Calculated properties

r2SCAN ΔSCF on r2SCAN+rVV10 geometries predicts that a surface Zn atom (bonded to 3 O, and to N of the adsorbate; level with the adsorbate-free surface's top heavy atom; one of 2 alike) beside the adsorbed product of the step ZrCp(NMe2)3 → Zr(C5H5)(NMe2)2* + NMe2* on clean (10$\bar{1}$0) surface of wurtzite ZnO (coverage 0.75 per nm²) (remark: its lab check passed, but had no case like this; its calibration, in a metal, may not carry over; the product may have lower forms) has a Zn 2p3/2 binding energy (referenced to the vacuum level of the adsorbate-free surface, calibrated to one measured line) of 1026.74 eV.
HSE predicts that the (Al$_{Ge}$–N$_{O}$) defect complex in rutile GeO$_2$ in P4$_2$/mnm, No. 136 (charge +1, spin 1/2, about C1 symmetry, nucleus: O with 2 Ge at 1.85 to 1.87 Å and 1 Al at 1.92 Å, 2.39 Å from the atom with the most spin) (remark: this charge is never the stable one) has a ¹⁷O A-tensor eigenvalue of smallest magnitude of 2.28 MHz, a principal component of A(¹⁷O) with the second-largest magnitude of 3.25 MHz, a largest-magnitude principal value of the ¹⁷O hyperfine tensor of -34.3 MHz and a core spin-polarisation contribution to A$_{iso}$(¹⁷O) of 10.2 MHz.
LAK on r2SCAN geometries gives a Zn atom (bonded to 4 O; 2.81 Å from the defect) at interstitial H (charge +1; as a hydroxyl; nearest metals Zn at 2.4 Å, Ga at 2.5 Å, Zn at 2.6 Å, Ga at 2.6 Å and Zn at 2.8 Å) in amorphous Ga-Zn-O with Ga:Zn = 1:5 (remark: such values missed their lab check; a learned potential made the glass) a ⁶⁷Zn NQCC (C_Q) of 21.8 MHz.
r²SCAN gives an H atom (of a hydroxyl; nearest O at 1.008 and 1.58 Å; its O has Ga at 1.91 Å (which has 4 O), Zn at 1.96 Å (3 O), Zn at 2.18 Å (5 O)) at an O vacancy holding two H (charge +2; as one H on metal and a hydroxyl; the missing O was bonded to 1 Ga and 3 Zn; nearest metals Zn at 1.7 Å, Zn at 2.0 Å, Zn at 2.9 Å, Ga at 3.0 Å and Zn at 3.1 Å) in amorphous Ga-Zn-O with Ga:Zn = 1:2 (remark: such values missed their lab check, which had only other elements; a learned potential made the glass; includes a lasting rearrangement of the glass) a ²H NMR quadrupolar coupling parameter C_Q of 0.176 MHz and an asymmetry parameter η of the electric field gradient tensor of 0.07.
r²SCAN predicts that Mo substitution for Si at the (131) TB of C54 TiSi$_2$ (one solute atom per 0.73 nm², with a the shortest axis and c the longest) (remark: not checked against measurements) has a Rice-Wang embrittlement energy per solute atom, signed negative for embrittlers and positive for cohesion enhancers, solute at its lowest-energy site on either fracture surface of 0.16 eV, a change in ideal work of separation per area, solute in its most stable free-surface site on either side of 0.04 J m-2 and a free-surface segregation energy ΔE$_{seg}$^FS in TiSi$_2$, relative to the solute on a substitutional bulk site, for the most stable site on either fracture surface (negative = segregation favored) of -0.92 eV.
r2SCAN on HSE06 geometries gives the (Ca$_{Ga}$–Sn$_{Ga}$) defect complex in GaN (charge +1, spin 1/2, about C1 symmetry, nucleus: Ga with 4 N at 1.92 to 1.96 Å, 1.96 Å from the atom with the most spin) (remark: the isotropic part lacks core polarization; in a test radical the isotropic part was over 25% off the all-electron value) a Fermi contact term for ⁶⁹Ga of -89.7 MHz and a dipolar hyperfine coupling T(⁶⁹Ga) (A∥ = A$_{iso}$ + 2T) of 2.14 MHz.
r2SCAN+rVV10 predicts that a freestanding (001)-oriented HfO$_2$ thin film 6 cation layers thick, cut from the ferroelectric orthorhombic Pca2_1 phase (polar axis c, 1×2 cell, with 1 × (O²⁻ added on the positive face and O²⁻ taken off on the negative face) per 52 Å² cell) (remark: not checked against measurements; it may have no barrier to the lower form; only metastable) has a γ$_{surf}$ (mean of both faces) of 2.34 J m-2, an energy difference E − E$_m$ (m: bulk monoclinic P21/c phase) of 682.1 meV per cation, an excess energy over the most stable geometry identified for the same slab of 48 meV per cation and a ΔE$_{vac}$ (P+ surface minus P− surface) of -0.53 eV.
rev-vdW-DF2 with spin-orbit coupling gives single-layer ZrS$_2$ stacked on polar single-layer Al$_2$Se$_3$ with the α-In$_2$Se$_3$ structure (1×1 on 1×1 cells, the polar layer strained to fit, the polar layer's dipole towards ZrS2, which lies on its fourfold side) (remark: not checked against measurements; rough, as the gap is nearly or fully closed) a valence band offset (ZrS$_2$ VBM minus polar-layer VBM) of -1.174 eV, a ZrS$_2$ VBM with respect to the vacuum level below the polar layer of -7.422 eV, a CBO (ZrS$_2$ CBM minus polar-layer CBM) of -1.559 eV and a conduction-band minimum (CBM) energy of ZrS$_2$, with the vacuum level below the polar layer set to zero of -6.366 eV.
r2SCAN on r2SCAN+rVV10 geometries gives the reaction Al-O + NH3 → Al-NH2 + H-O of one molecule with one Al-O bond in a-Al$_2$SiO$_5$ (at one 1.72 Å bond picked for a low transition state and for a low product, with the attacked Al bonded to 4 O, and the leaving O to 2 Al at an angle of 169° to the bond) (remark: barely checked against measurements; a learned potential made the glass; other bonds change too; probably about 0.2 eV too low, to judge by coupled cluster on molecules; the search is unsure in glasses with a metal; includes the molecule's move from another atom, where it may react more easily; the attacked bond doesn't fully break) a reaction barrier measured from the molecule's most stable state beside the bond of 1.41 eV.
GGA-PBEsol gives Cu_4/α-cristobalite SiO$_2$(101) with 4.9 single Si–OH groups per nm² (lowest form found, unreacted with the surface) (remark: the same calculation in r2SCAN+rVV10 missed its lab check; the intact adatom is only metastable; the flat form isn't level) an E$_b$ = [n E$_{adatom}$/slab − E$_{cluster}$/slab − (n − 1) E$_{slab}$]/n of 1.47 eV.
PBEsol on rescaled r2SCAN geometries predicts that a free-standing 0.94 nm diameter [100] nanowire of Al$_3$Zr in I4/mmm, No. 139 (D023 structure, 16 atoms per repeat, as Al12Zr4, 300 K, current along the wire) (remark: not checked against measurements; its moments gain little, and may vanish with more k-points) has a ballistic conductance G$_b$ of 6.07 G₀, a ballistic conductance per unit cross-sectional area of 0.687 ×10¹⁵ S/m², a Sharvin conductance per unit area relative to the bulk value of 1.56, a conductivity relative to bulk at the same constant relaxation time of 0.667 and a relative contribution of the majority spin channel to the total ballistic conductance of 57 %.
transition-state theory with Eckart tunneling on r2SCAN-D4//ωB97X-D3(BJ) predicts that the gas-phase oxidative addition Ru(cod)(CO)2 + SiH2Cl2 → Ru(SiH2Cl)(cod)Cl(CO)2 (cod: 1,5-cyclooctadiene) (remark: the same calculation in ωB97M-V missed its lab check on rates; overstated, as the saddle lies below the reactants; may be far slower at low pressure) has a log10 k$_{HPL}$ at 100 °C (k in cm³/molecule/s) of -17.3, a log10 k$_{HPL}$ at 200 °C (k in cm³/molecule/s) of -17.1, a log10 k$_{HPL}$ at 300 °C (k in cm³/molecule/s) of -17.0 and a log10 k$_{HPL}$ at 400 °C (k in cm³/molecule/s) of -16.8.
r2SCAN ΔSCF gives a Ga atom (neighbours O at 1.81, 1.85 and 1.95 Å; H at 1.55 Å; nearest metal Ga at 2.73 Å; 1.55 Å from the defect) at an O vacancy holding one H (charge +1; as H on metal; the missing O was bonded to 3 Ga; nearest metals Ga at 1.6 Å, Ga at 2.0 Å, Ga at 3.0 Å, Ga at 3.1 Å and Zn at 3.3 Å) in amorphous Ga-Zn-O with Ga:Zn = 5:1 (remark: not checked against measurements; a learned potential made the glass; includes a lasting rearrangement of the glass; without the cell's charged background, about 0.2 eV higher per unit of positive charge) a Ga 2p XPS binding energy shift vs. the mean over Ga atoms in the defect-free film of -0.06 eV.
rev-vdW-DF2 gives Al(CH$_3$)$_2$Cl surface species on a NiAl(100) slab with aluminum termination a zero-point energy change on adsorption (ΔZPE) of 0 eV, a q$_{Bader}$(ads) of -1.30 e, a ΔΦ (after minus before adsorption) at one adsorbate per 1.0 nm² of -0.15 eV and a highest-frequency harmonic mode of the adsorbate of 3010 cm-1.
r2SCAN+rVV10 predicts that a shorted metal-ferroelectric-metal structure of Pca2_1 Hf$_{0.5}$Zr$_{0.5}$O$_2$(001) with N-terminated HfN(111) as top and bottom electrodes (8 cation planes thick, ordered alloy, rock-salt HfN strained to fit the film, abrupt single-domain model, polarization counted from cubic fluorite) (remark: not checked against measurements) has a principal strain ε$_{min}$ of the electrode constrained to the film lattice (negative if compressive) of -5.3 % and a highest eigenvalue of the in-plane strain tensor of the electrode matched to the film (tension positive) of -5.1 %.
ωB97X-D3(BJ) predicts that the transition state of the gas-phase reaction MoO2(acac)2 + cyclo[NHSiH2NHSiH2] → MoO(cyclo[NSiH2NHSiH2])(acac)2(OH) (singlet path; second reactant: a molecular model of a silazane ring of two Si; surface modeled: silicon nitride; acac: acetylacetonate) has a H-N distance (breaking bond) of 1.30 Å, a Mayer bond order (MBO) of the H–N bond being broken of 0.37, a distance between the Mo and N atoms of the bond being made of 2.20 Å, a Mayer bond order between the bond-forming Mo and N atoms of 0.66, a distance between the H and O atoms of the bond being made of 1.18 Å and a Mayer bond order between the bond-forming H and O atoms of 0.53.
rev-vdW-DF2 gives the AlH(CH$_3$)$_2$* → AlH(CH$_3$)* + CH$_3$* step on a mixed Al/Rh-terminated RhAl(110) slab carrying 7.9 co-adsorbed CH$_3$ per nm² beforehand (1.01 nm² cell) (remark: this method missed its lab check on clean surfaces' barriers; the surface itself rearranges; the layer rearranges into a higher form than its reference, and a lower one may exist; it binds differently on the clean surface; the clean surface's value is doubtful) a change in transition-state energy from the clean surface, with both energies relative to the gas of 2.98 eV.
ωB97M-V//ωB97X-D3(BJ) gives the gas-phase dissociative electron attachment e⁻ + WCl5(NMe3) → WCl5⁻ + NMe3 (remark: not checked against measurements) a thermochemical reaction threshold ΔE(0 K) of -2.47 eV.
HSE predicts that an O vacancy with one H inside, in amorphous GaSnO (cation ratio Ga:Sn = 1:1) (mean over sites) (remark: a learned potential made the glass; not checked against measurements) has a lowest E$_b$, metal-bound H → OH, single hop, charge +1 of 1.14 eV.
LAK on r2SCAN geometries gives an O atom (bonded to 1 In and 2 Ga; 3.50 Å from the defect) at an O vacancy holding one H (charge +1; as H on metal; the missing O was bonded to 2 Ga and 1 Zn; nearest metals Ga at 1.7 Å, Ga at 1.7 Å, Zn at 2.6 Å, Ga at 3.5 Å and Zn at 3.5 Å) in amorphous multicomponent oxide with In, Ga and Zn cations in a mole ratio of 2:3:1 (remark: such values missed their lab check; a learned potential made the glass; includes a lasting rearrangement of the glass) a C_Q (e²qQ/h) of ¹⁷O of -3.49 MHz.
LAK on r2SCAN geometries gives a Zn atom (bonded to 4 O; 3.16 Å from the defect) at an O vacancy (charge 0; the missing O was bonded to 1 In and 2 Ga; nearest metals Ga at 1.6 Å, Ga at 1.8 Å, In at 2.5 Å, Ga at 3.0 Å and Zn at 3.2 Å) in amorphous multicomponent oxide with In, Ga and Zn cations in a mole ratio of 1:3:2 (remark: such values missed their lab check; a learned potential made the glass) a ⁶⁷Zn NQCC (C_Q) of 14.5 MHz.
r2SCAN+rVV10 predicts that rutile TiO2 with 1 Sr for Ti and 1 O vacancy in 12 formula units (lowest arrangement found, stress-free, space group P1) (remark: not checked against measurements; the rutile cell is probably only metastable; the rutile cell is partly reconstructed; the rutile cell can't hold a distortion that may lower it) has a Sr-site ECoN of 7.7, a maximum Sr displacement from the ideal position of 1.56 Å and a maximum O displacement from the ideal position of 0.38 Å.
HSE06 ΔSCF on r2SCAN+rVV10 geometries gives a surface Ti atom (bonded to F and 4 O, and to O of the adsorbate; 1.8 Å below the adsorbate-free surface's top heavy atom) beside reacted MoO2Cl2 (turned into Cl2FMoO2 (with F from the slab, on F and Ti)) on fluorine-terminated anatase TiO$_2$(101) (5.2 terminal F/nm², 5.2 bridging F/nm²) (coverage 0.86 per nm²) (remark: its lab check passed, but had no case like this; other products may be lower; less sure, as electrons probably drifted into a level that the hole pulls down; less sure for a transition metal in a compound) a ΔBE(Ti 2p3/2) vs. the substrate peak of 0.28 eV.
optB88-vdW//rev-vdW-DF2 predicts that the SiH$_3$N(CH$_3$)$_2$* → SiH$_2$N(CH$_3$)$_2$* + H* step on Si-terminated NbSi$_2$(10$\bar{1}$2) at a N(CH$_3$)$_2$ precoverage of 3.9 nm⁻² (1.53 nm² cell) (remark: the same calculation in rev-vdW-DF2 missed its lab check on clean surfaces' barriers; the layer rearranges into a higher form than its reference, and a lower one may exist; getting through the layer probably has a higher barrier; no saddle, as the path falls straight to the products) has a top of the proposed energy profile, with the gas-phase reactant as the zero of energy of -0.33 eV.